Calculated properties

* Li2SnO3 (space group C2/m), temperature: 300: PET-MAD, anharmonic (SCPH), static frequency at 300 K, on a structure that the potential relaxed and DFT didn't lowest static optical phonon frequency at Γ (SCPH, ML potential, 300 K) 120 1/cm
* Cd4TlP3 (space group P4/mmm), temperature: 300: PET-OMAD, anharmonic (SCPH), static frequency at 300 K (on a structure that the potential relaxed and DFT didn't) lowest static optical phonon frequency at Γ (SCPH, ML potential, 300 K) 14 1/cm